First-principles data

Q: What does r2SCAN meta-GGA give for AlBNP (No. 12)?
A: The m_h* (harmonic average over directions) is 0.716 m_e.

Q: What does DFT (PBEsol) give for KIBr6 (No. 2) (remark: doubtful)?
A: The m_h* (harmonic average over directions) is 1.177 m_e.

Q: What does MVS give for Cs2K2Mg4Sb3As (No. 107)?
A: The m_h* (harmonic average over directions) is 0.615 m_e.

Task: estimate the DFT (PBEsol) result for Cd3Pb4S3Se4 (No. 160).
Answer: m_h* (harmonic average over directions) 0.423 m_e

Q: What does DFT (PBEsol) give for NaCu2InTiSe4 (No. 111) (lattice fixed to that of Cu2AgInTiSe4) (remark: doubtful)?
A: The m_h* (harmonic average over directions) is 1.056 m_e.

Task: estimate the PBEsol+D3 result for MgHgTe2 (No. 31) (uniaxial strain ε = +1.5% along [010]).
Answer: m_h* (harmonic average over directions) 0.189 m_e

Q: What does WC give for Cs4Rb4ZnHgBi4 (No. 12) (at 0.5 gigapascals) (remark: doubtful)?
A: The m_h* (harmonic average over directions) is 1.106 m_e.

Q: What does r2SCAN-L give for CTe14 (No. 166)?
A: The m_h* (harmonic average over directions) is 1.144 m_e.